{"compound": "trigonal TiMo2TaS8", "space_group": "P3m1", "method": "LDA", "N(E) within ~0.4 eV of EF [states/eV per atom]": 0.283}
{"compound": "trigonal TaW2Mo3N6", "space_group": "P3m1", "method": "WC", "N(E) within ~0.4 eV of EF [states/eV per atom]": 0.687}
{"compound": "orthorhombic Nb3TiO8", "space_group": "C222", "method": "BLYP", "N(E) within ~0.4 eV of EF [states/eV per atom]": 0.375}
{"compound": "Sn2W2S7Se", "space_group": "Pm", "method": "PBE+D3(BJ)", "N(E) within ~0.4 eV of EF [states/eV per atom]": 0.342}
{"compound": "orthorhombic Nb2CN", "space_group": "Cmmm", "method": "PBEsol", "N(E) within ~0.4 eV of EF [states/eV per atom]": 0.397}
{"compound": "orthorhombic MnSe2", "space_group": "Pnma", "method": "LAK", "N(E) within ~0.4 eV of EF [states/eV per atom]": 0.310, "max. atomic spin moment ms [μB]": 3.101, "lab value": "MnSe2 (pyrite, Pa-3): ordered moment 5 μB (for Mn)"}
{"compound": "SnSiGe2", "space_group": "P31m", "method": "r2SCAN", "N(E) within ~0.4 eV of EF [states/eV per atom]": 0.059}
{"compound": "Ni4Bi3Sb", "space_group": "P-3m1", "system": "P-3m1 order with 50% unlike pairs", "method": "PBEsol", "N(E) within ~0.4 eV of EF [states/eV per atom]": 0.600, "energy relative to the P-6m2 ordering [meV atom⁻¹]": -0.040}